HSE06 gives CdZn4SeS3Te (space group C2, #5) (remark: doubtful: it includes the strain energy of another functional's geometry) a mixing energy relative to CdZn4Se4Te and CdZn4S4Te in the Imm2 structure of 4.760 meV atom⁻¹.